Simulation summary

Cu3TiHf (P4/nmm) by MACE-MPA-0 (machine-learned potential) (remark: without LO-TO splitting) -> highest zone-center phonon frequency 269 cm-1
Sr3PdSn3Bi2 (P-62m) by MACE-MPA-0 (machine-learned potential) (remark: without LO-TO splitting) -> highest zone-center phonon frequency 131 cm-1
PtCo2Mo (I-4m2) by PBEsol (remark: without LO-TO splitting) -> highest zone-center phonon frequency 236 cm-1
Al6PAs5 (C2) by PBEsol (remark: without LO-TO splitting) -> highest zone-center phonon frequency 406 cm-1